Computed values

Compound	Space group	Functional	Density [g/cm³]	Energy above competing phases [meV/atom]	Cohesive energy [eV/atom]	States at Fermi level [per eV per atom]
Sc$_{2}$VCr$_{2}$Ge$_{4}$	Pnma	DFT (r2SCAN)	6.04	-8	4.46	0.50
NbMoO$_{2}$	P2$_{1}$/c	DFT (r2SCAN)	7.27	90	6.44	0.39